Crystal; Space group; Case; Method; Result
SnTiMoS6; P3m1; -; r2SCAN+rVV10; "density 4.187 g/cm³; mean distance to the nearest neighbour 2.467 Å; lattice constant a 3.450 Å; lattice constant c 17.50 Å; mean distance from the Ti site to its 6 nearest neighbours 2.430 Å"
CaFeP₂Ru; I4̄m2; -; r²SCAN; "density 5.603 g/cm³; mean distance to the nearest neighbour 2.427 Å; lattice constant a 3.929 Å; lattice constant c 9.940 Å; mean distance from the Ca site to its 16 nearest neighbours 3.133 Å"
F₆NNbO₂; C2/m; at 1.5 GPa; r2SCAN+D3(BJ); "density 3.394 g/cm³; shortest distance from F to its first shell of neighbours 1.894 Å"
ordered Mg₀.₂₅Cd₀.₇₅; Pmmn; -; r²SCAN; "density 7.140 g/cm³; mean distance to the nearest neighbour 3.067 Å; lattice constant a 5.029 Å; lattice constant b 6.277 Å; lattice constant c 5.328 Å; mean distance from the Cd site to its 12 nearest neighbours 3.098 Å"
SrSbS4; P-1; -; PBEsol; "density 3.779 g/cm³; mean distance to the nearest neighbour 2.435 Å; lattice constant a 5.431 Å; lattice constant b 6.901 Å; lattice constant c 8.336 Å; mean distance from the Sb site to its 4 nearest neighbours 2.432 Å"
In₂SbSe; R3̄m; -; PBEsol; "density 6.911 g/cm³; mean distance to the nearest neighbour 2.950 Å; lattice constant a 4.169 Å; lattice constant c 20.61 Å; mean distance from the In site to its 6 nearest neighbours 2.957 Å"
Al₂Cu₃Ta; P6₃/mmc; -; r²SCAN; "density 8.659 g/cm³; mean distance to the nearest neighbour 2.494 Å; lattice constant a 4.114 Å; lattice constant c 11.14 Å; mean distance from the Ta site to its 14 nearest neighbours 2.799 Å"
CoGaRhTi; I4̄m2; -; PBEsol; "density 8.924 g/cm³; mean distance to the nearest neighbour 2.565 Å; lattice constant a 4.190 Å; lattice constant c 5.922 Å; mean distance from the Ga site to its 8 nearest neighbours 2.565 Å"